Simulation summary

When phase II disodium sulfate is calculated with DD-r2SCANH, the DD-r2SCANH minimum direct gap minus fundamental gap is 0.04 eV.
We ran DD-r2SCANH with spin-orbit coupling on Ba3La4O9 (space group R3) and found that its DD-r2SCANH minimum direct gap minus fundamental gap is 0.00 eV.